In4S3 [Pnnm] / r2SCAN+rVV10 / volume: 25.3 Å³ per atom
CuGaTeS [Cc] / r2SCAN+rVV10 / volume: 22.3 Å³ per atom